[r²SCAN] hexagonal HfNiAs [P63/mmc, #194]: V/N = 16.1 Å3/atom
[r²SCAN] monoclinic Na3SnGe2P3 [Cm, #8]: calculated VBM–CBM gap = 0.72 eV
[r²SCAN] trigonal CsTi18Ga6C9O6 [P-31m, #162]: Wulff-averaged surface energy = 0.60 J/m^2, proportion of the equilibrium particle surface occupied by the dominant facet type = 71 %, flatness of the Wulff polyhedron = 4.69, elongation of the Wulff polyhedron = 1, equilibrium crystal shape (ECS) sphericity Ψ = 0.62, formation energy of a 5 nm nanoparticle = -1.311 eV atom⁻¹
[r²SCAN+rVV10] tetragonal NaTl4In5Se10 [I4/m, #87]: density = 6.70 g/cm³, energy above the lowest-energy combination of other phases = 11 meV per atom, energy of cohesion = 3.25 eV atom⁻¹
[r²SCAN] tetragonal NaLi2Sc4W5Co2 [P4/mmm, #123] (remark: the magnetic order is undecided): magnetic moment = 0.04 μ_B/atom
[r²SCAN] MgAs2 [I4122]: magnetic moment = 0.00 μ_B/atom
[r²SCAN] cubic Er2Pd6Be [Fm-3m, #225]: V/N = 16.0 Å3/atom
[HSE06 with spin-orbit coupling] kesterite Cu2CdGeS4: calculated VBM–CBM gap = 1.66 eV; vs measured: Cu2CdGeS4 (orthorhombic, Pmn21): band gap = 2.05 eV
[r²SCAN] tetragonal Nb5Ge3 [P4mm, #99]: density = 8.29 g/cm³, energy above the lowest-energy combination of other phases = 272 meV per atom, energy of cohesion = 5.76 eV atom⁻¹, Fermi-level density of states = 0.52 per eV per atom; vs measured: Nb5Ge3 (W5Si3 type, I4/mcm): density = 8.55 g/cm³ (X-ray density)
[HSE06] Na2TaNbSe2S2 [P-6m2]: magnetic moment = 0.00 μ_B/atom
[r²SCAN+U] monoclinic Ga3CrO6 [P21/m, #11]: G = 82 GPa, modulus of elasticity = 213 GPa
[r²SCAN] Ba2Ti3VAs4O2 [Cmmm]: density = 5.56 g/cm³, energy above the lowest-energy combination of other phases = -5 meV per atom, energy of cohesion = 5.08 eV atom⁻¹, Fermi-level density of states = 0.12 per eV per atom
[r²SCAN] CsScW2O8 [P-3m1]: bulk modulus = 29 GPa
[PBEsol] tetragonal TaNb4S4 [I4/m, #87]: bulk modulus = 152 GPa
[r²SCAN+rVV10] monoclinic Cs2SnS3 [C2/m, #12]: calculated smallest valence-to-conduction band separation at the same k-point = 2.83 eV
[r²SCANh] tetragonal Tl4Sr8PdNb10WO40 [P4/m, #83]: magnetic moment = 0.00 μ_B/atom
[r²SCAN] (20-1) monoclinic W4CoB4 surface [C2/m, #12], nonmagnetic calculation: surface formation energy = 3.54 J/m^2
[LDA] (001) orthorhombic Ni5Be4Si2 surface [Immm, #71], nonmagnetic calculation: surface formation energy = 2.39 J/m^2
[r²SCAN+rVV10] monoclinic NaBiS2 [C2/c, #15]: V/N = 23.3 Å3/atom
[r²SCAN] cubic KTlSn2O3 [P213, #198]: E_form = -1.32 eV atom⁻¹
[r²SCAN] orthorhombic LaAgO3 [Pnma, #62]: E_form = -1.94 eV atom⁻¹
[HSE06] orthorhombic AgNb2O6 [Pbcn, #60]: calculated VBM–CBM gap = 2.02 eV
[r²SCAN+rVV10] orthorhombic Nb3S4 [Pnnm, #58]: G = 82 GPa, modulus of elasticity = 201 GPa
[r²SCAN] IrGe4 [P3121]: bulk modulus = 123 GPa
[TASK] hexagonal WN2 [P-6m2, #187]: calculated E_g,dir^TASK − E_g,fund^TASK = 0.31 eV
[r²SCAN] ThZr5C2N4 [P21/m]: magnetic moment = 0.00 μ_B/atom
[HSE06] monoclinic NaYMnWO6 [P21, #4]: magnetic moment = 0.00 μ_B/atom
[r²SCAN] (001) orthorhombic RuTeS surface [Pbca, #61]: surface formation energy = 0.86 J/m^2
[r²SCAN+rVV10] CsRh48Te8 [P-42m]: density = 10.18 g/cm³, energy above the lowest-energy combination of other phases = 51 meV per atom, energy of cohesion = 5.36 eV atom⁻¹, Fermi-level density of states = 1.20 per eV per atom
[r²SCAN] trigonal Ti10GaSb6 [P-31m, #162]: V/N = 18.4 Å3/atom
[HSE06] tetragonal BeZnGe2As4 [I-4, #82]: calculated smallest valence-to-conduction band separation at the same k-point = 1.59 eV, calculated band gap including spin-orbit coupling = 1.18 eV
[r²SCAN] (001) tetragonal Ti2MnCu2Hg2 surface [I4/mmm, #139]: work function Φ = 4.36 eV